Computed values

bixbyite In2O3 (space group Ia-3), vanadium (V, which isn't a vacancy) on In's site, charge 0, spin 1, on the In site with 6 O at a mean 2.19 Å, about C2 symmetry, nucleus: In with 6 O at 2.18 to 2.22 Å, 3.8 Å from the atom with the most spin, mean of 2 alike by PBEsol on HSE06 geometries → ¹¹⁵In nuclear quadrupole coupling constant 146 MHz, integrated spin magnetization in the atom's Voronoi volume 0.004 electrons